| crystal | symmetry | theory | remark | mixing energy relative to GaGeTe and GaGeS in the R-3m structure [meV/atom] |
|---|---|---|---|---|
| Ga$_{2}$Ge$_{2}$TeS | P2/m | PET-OMat-S+D3(BJ) (machine-learned potential) | doubtful: the cell and its end members may not have kept one structure | -1.852 |